Computed values

crystal & symmetry & system & method & remark & result & measured \\
\hline
Ba2CrNbO6 & Fm-3m & - & PBEsol+SOC & not the ground state & largest on-site spin moment 2.665 μB; largest orbital moment magnitude on any atom 0.038 μB & - \\
Mg15Co intermetallic & P-6m2, hexagonal & substitutional Zn on the Mg site (site 5 of 5), 1 out of 45 & DFT-PBEsol & - & spin polarisation in the vicinity of the Fermi level -24.77 %; largest on-site spin moment 0.996 μB & - \\
Ca4GeSe5 & I4 & neutral F interstitial, 30-atom cell, from the pure elements & DFT-PBEsol & - & energy of formation -2.39 eV & - \\
BaO8Cl2 & Fddd, orthorhombic & neutral missing Ba atom, 44-atom host supercell, chemical potentials taken from the elemental phases & DFT (r2SCAN) & - & energy of formation 12.50 eV & - \\
RhAuSn2 intermetallic & P-3m1, trigonal & (11-20) facet, 10.4 Å slab & PET-OMAD-S (machine-learned potential) & - & surface formation energy 1.10 J/m2 & - \\
NbAuAl intermetallic & P-6m2, hexagonal & - & MS-B86bl & - & electronic density of states near the Fermi level (within about 0.2 eV) 0.612 states/eV per atom; Fermi-surface average of vF 2.825 10⁵ m/s & - \\
CsCl-type RhIn & Pm-3m, cubic & substitutional Na on the Rh site, 1 out of 16 & MACE-MPA-0 (machine-learned potential) & - & ΔE_sub 1.44 eV & - \\
barium calcium tin oxide Ba3CaSn2O9 & P-3m1, trigonal & neutral missing O atom (next to 1 Ca and 1 Sn), 30-atom host supercell, chemical potentials taken from the elemental phases & r2SCAN+D3(BJ) & - & energy of formation -0.29 eV & - \\
Ti5WMn4 intermetallic & P4/mmm, tetragonal & - & DFT-PBEsol & - & cell parameter a 2.960 Å; c-axis lattice parameter 15.16 Å; theoretical density 8.040 g/cm³; avg. NN distance rNN 2.555 Å; minimum distance between any two atoms 2.516 Å & - \\
TaIr2 intermetallic & I41/amd, tetragonal & - & hybrid DFT (HSE06) & doubtful: it includes the strain energy of another functional's geometry & heat of formation -0.84 eV per atom & - \\
In4AlPSb4 & Imm2, orthorhombic & (010) facet, 11.2 Å slab & PET-OMAD-S (machine-learned potential) & - & surface formation energy 0.45 J/m2 & - \\
TaCo4Cu intermetallic & F-43m, cubic & substitutional Fe on the Cu site, 1 out of 4 & PBEsol+DMFT & - & largest paramagnetic-state d-shell local moment at long times 2.616 μB; maximum short-time (τ = 0) d-shell moment 2.816 μB & - \\
nickel oxide NiO & R-3m, rhombohedral & - & BEEF-vdW & - & largest on-site spin moment 1.343 μB & ordered moment 1.8 μB (NaCl type, rhombohedrally distorted, for Ni) \\
Ag2CuPS4 & Aem2 & - & WC & - & computed E_gap 0.95 eV & - \\
yttrium tantalum niobium oxide Y2TaNbO8 & C2, monoclinic & - & optB88-vdW & - & average volume per atom 12.5 Å³/atom & - \\
Pt2Au3 intermetallic & R-3m, rhombohedral & (10-11) facet, 4.9 Å slab & DFT (r2SCAN) & - & avg. NN distance rNN 2.664 Å; film thickness measured between the outermost atomic centers 3.234 Å; minimum distance between any two atoms 2.634 Å & - \\
Cd2OS & I-42d & (110) surface, 3.9 Å film & DFT (LDA) & - & electron affinity χ 4.39 eV & - \\
Sc2NiAg intermetallic & P4/mmm, tetragonal & neutral missing Sc atom, 32-atom supercell & hybrid DFT (HSE06) & - & electronic density of states near the Fermi level (within about 0.4 eV) 0.530 states/eV per atom & - \\
L12 TiAl3 & - & substitutional Ta on the Ti site, 1 out of 8 & WC & doubtful: it includes the strain energy of another functional's geometry & ΔE_sub 0.87 eV & - \\
Ni6TiSiGe3 & P-6m2, hexagonal & - & LAK & doubtful: it includes the strain energy of another functional's geometry & ΔH_mix relative to Ni6TiGe4 (P-6m2) and Ni6TiSi4 (P-6m2) -17.76 meV per atom & - \\
TiRh2Ni intermetallic & P4/mmm, tetragonal & substitutional Pd on the Ni site, 1 out of 8 & BEEF-vdW & - & electronic density of states near the Fermi level (within about 0.4 eV) 0.971 states/eV per atom & - \\
Zr2Pt2Ga intermetallic & C2/c, monoclinic & (010) facet, 8.4 Å slab & DFT (r2SCAN) & - & workfunction 3.73 eV & - \\
Sc4SnC2Se & P-6m2, hexagonal & - & PET-MAD-S 1.6 (machine-learned potential) & - & shear modulus (VRH average) 68.63 GPa; VRH-averaged elastic modulus E 164.5 GPa; elastic tensor component C11 185.5 GPa; elastic tensor component C12 42.67 GPa; elastic tensor component C13 40.58 GPa; elastic tensor component C33 200.7 GPa & - \\
beryllium cadmium selenide BeCdSe2 & I-42d, tetragonal & (110) facet, 8.0 Å slab & vdW-DF-cx & doubtful: it includes the strain energy of another functional's geometry & surface formation energy 0.55 J/m2 & - \\
barium platinum arsenide BaPt2As2 & I4/mmm, tetragonal & neutral missing Pt atom, 25-atom supercell & DFT (r2SCAN) & - & average outward relaxation of the first-neighbor shell around the defect 0.119 Å; displacement d_max of the most displaced host atom 0.261 Å & - \\
9R-BaRuO3 & R-3m & Se substituting for Ru (site 1 of 2), 1 in 6 & DFT (r2SCAN) & - & cell parameter a 5.744 Å; c-axis lattice parameter 22.24 Å; ⟨dNN⟩ (dopant site, 6-fold coordination) 2.044 Å; volumetric strain based on volume per atom 2.740 % & - \\
Zr4TaNb3N8 & Amm2 & - & DFT-PBEsol & - & electronic density of states near the Fermi level (within about 0.4 eV) 0.390 states/eV per atom & - \\
GaPSe4 & P-42c & As substituting for Se, 1 in 32 & N12 & - & net spin magnetisation per cell 1 μB; largest on-site spin moment 0.137 μB & - \\
Ag & Fm-3m & Rh substituting for Ag, 1 in 27 & hybrid DFT (HSE06) & doubtful & electronic density of states near the Fermi level (within about 0.4 eV) 0.213 states/eV per atom & - \\
Ru3CoNiAl5 intermetallic & P4mm, tetragonal & (110) facet, 8.3 Å slab & hybrid DFT (HSE06) & - & computed E_gap 0.00 eV & - \\
Cd4SSe2Te & R3m, rhombohedral & neutral missing Cd atom (site 5 of 8), 48-atom host supercell, chemical potentials taken from the elemental phases & DFT-PBEsol & - & energy of formation 3.29 eV & - \\
Y2AlFeI2 & Cm & - & GAM & - & electronic density of states near the Fermi level (within about 0.4 eV) 0.780 states/eV per atom; spin polarisation in the vicinity of the Fermi level -40.58 %; largest on-site spin moment 2.307 μB & - \\